r2SCAN+SOC predicts that a substitutional Ca impurity at the Pt site in rhombohedral PtTe (R-3m) (3.85% Ca) has an average DOS within approximately ±0.4 eV of the Fermi level of 0.465 states/eV per atom.